First-principles data

At the PBEsol level, TiTaNbMo6 (P312) (-1.5% biaxial strain in the (0001) plane) shows a density of states within about 0.2 eV of the Fermi level of 0.639 states/eV per atom, an energy relative to the unstrained cell of 5.766 meV/atom and a mean in-plane stress, positive in tension of -3.954 GPa. According to HSE06, Mn4C2PSe (P-6m2) (remark: doubtful) has a lowest optical phonon at the zone centre (negative if imaginary) of 89.45 cm⁻¹. At the r2SCAN+rVV10 level, TcOF4 (No. 15) shows a shear modulus (Hill average) of 11.35 GPa, a Young's modulus (Hill average) of 28.74 GPa and a Poisson's ratio (Hill average) of 0.267. At the PBEsol level, palladium monogermanide (PdGe) (No. 194) shows a bulk modulus of 142 GPa. According to HSE06, the niobium chromium molybdenum boride Nb4CrMoB4 (No. 83) has a density of states within about 0.2 eV of the Fermi level of 0.248 states/eV per atom. According to r²SCAN, the manganese ruthenium arsenide MnRu2As (No. 123) (spins 120° spiral) has a calculated band gap of 0.0 eV. According to mTASK, yttrium fluoride (YF3) (No. 59) (remark: doubtful) has a hole mass (harmonic mean over directions) of 1.777 m_e. According to r²SCAN, the rubidium praseodymium oxide RbPrO2 (No. 166) has a density of states within about 0.2 eV of the Fermi level of 0.931 states/eV per atom, a mean Fermi velocity of 0.818 10⁵ m/s, a spin polarisation near the Fermi level of 100 % and a largest spin moment on one atom of 1.866 μB.